Simulation summary

- monoclinic ordered Sn$_{0.5}$Si$_{0.5}$STe (space group Pm, monoclinic): PBE+D3(BJ) density of states within about 0.2 eV of the Fermi level 0.362 states/eV per atom
- trigonal PtSTe (space group P3m1, trigonal): DFT-PBE density of states within about 0.2 eV of the Fermi level 0.262 states/eV per atom, mean Fermi velocity 4.409 10⁵ m/s
- Ni3Sn4 (space group C2/m), (110) surface, 11.6 Å film: DFT (LDA) density of states within about 0.2 eV of the Fermi level 0.651 states/eV per atom
- omega-phase titanium, (11$\bar{2}$0) slab, slab thickness = 11.3 Å: DFT-PBEsol density of states within about 0.2 eV of the Fermi level 1.424 states/eV per atom
- 1T-TiSe2 (space group P-3m1), sheet, 1 layer: DFT (LDA) density of states within about 0.2 eV of the Fermi level 0.307 states/eV per atom
- tetragonal cupric oxide (space group P4$_{2}$/mmc, tetragonal), (101) slab, slab thickness = 7.7 Å: DFT-PBEsol density of states within about 0.2 eV of the Fermi level 0.669 states/eV per atom
- α-iron, (001) slab, slab thickness = 7.0 Å: DFT-PBEsol density of states within about 0.2 eV of the Fermi level 1.229 states/eV per atom, largest spin moment on one atom 2.876 μB
- A15 tungsten, (001) slab, slab thickness = 5.7 Å: DFT-PBE (remark: doubtful) density of states within about 0.2 eV of the Fermi level 1.114 states/eV per atom